Simulation summary

According to DFT (r2SCAN), carlfriesite (CaTe₃O₈) has a formation energy per atom of -1.54 eV atom⁻¹.